DFT results

formula	symmetry	system	theory	result
LaScSb$_{2}$	R$\bar{3}$m	-	r2SCAN+rVV10	interband ε2 (3 eV) 13; interband ε2 (5 eV) 8.9
Hf$_{3}$Mn$_{2}$Ru	Cmmm	99Ru Mössbauer parameters	r2SCAN	isomer shift against Ru metal (Ru) -0.06 mm/s; quadrupole coupling (Ru) -0.10 mm/s; field gradient Vzz (Ru) -1.25 ×10²¹ V/m²; field gradient's asymmetry (Ru) 0.34
CrN	Cmcm	-	r2SCAN	distance to the next valence band of its spin 0.00 eV
La2YCo2B2N3	I4/mmm	-	r2SCAN	interband ε2 (3 eV) 8.8; interband ε2 (5 eV) 5.8
Ta$_{3}$IrAl$_{2}$C	Fd$\bar{3}$m	-	r2SCAN	permittivity at 633 nm (ε1) 0.33; permittivity at 633 nm (ε2) 21
Cr$_{2}$Mn$_{4}$Ga$_{3}$N$_{3}$	C2/c	-	r2SCAN	net magnetic moment 0.00 μB per atom
Rb$_{2}$CuPdF$_{6}$	I4/mmm	-	r2SCAN+U	electrons per atom (filled shells, F 2p) 5.7; band centre from the valence band top (filled shells, F 2p) -3.67 eV
Na$_{3}$IrF$_{6}$	P2$_{1}$/c	-	r2SCAN	mean electron effective mass 7.50 electron masses